Calculated properties

Q: What does PBEsol give for LaYO₃ in P3m1 (m/n superlattice, m = 1, n = 1)?
A: The mean electronic relative permittivity is 4.664.

Task: estimate the PBEsol result for AlGaPAs in R3m (1 + 1 superlattice) (remark: doubtful).
Answer: mean electronic relative permittivity 10.34 and long-wavelength refractive index (mean over directions) 3.216

Task: estimate the PBEsol result for BaFCl in P4/nmm.
Answer: mean electronic relative permittivity 3.072, long-wavelength refractive index (mean over directions) 1.753 and birefringence (extraordinary less ordinary index) -0.013
In experiments on BaFCl (P4/nmm), the refractive index is 1.64 (tetragonal, single value).

Q: What does PBEsol give for In₂IBr in Amm2 (m/n superlattice, m = 3, n = 3) (remark: doubtful)?
A: The mean electronic relative permittivity is 10.20 and the long-wavelength refractive index (mean over directions) is 3.194.